DFT results

| crystal | space group | case | method | remark | log10 of the equilibrium concentration of dissolved Cl in atoms per host atom at 100 °C | log10 of the equilibrium concentration of dissolved Cl in atoms per host atom at 400 °C | log10 of the equilibrium concentration of dissolved Cl in atoms per host atom at 800 °C |
|---|---|---|---|---|---|---|---|
| Nb₄N₃ | I4/mmm, tetragonal | Clᵢ, under 1 bar each of HCl and H2, if no compound forms | RPBE on rescaled r²SCAN geometries | not checked against measurements | -60.2 | -36.0 | -24.8 |
| Ta2AlC | P63/mmc | interstitial Cl, under 1 bar of Cl2, if no compound forms | PBEsol on rescaled r²SCAN geometries | not checked against measurements | -31.8 | -20.0 | -14.5 |